DFT results

Formula & System & Functional & Remark & Total reaction energy per atom removed [eV] \\
\hline
amorphous AlF$_3$ & reaction Al* + 3 F* + 3 Hacac(g) → Al vacancy + Al(acac)3(g) + 3 HF(g) at a top Al atom (originally bonded to 5 F), surface unit cell of 1.39 nm² & r2SCAN+rVV10 & this method missed its lab check on which materials etch; one site of one small amorphous model & 3.18 \\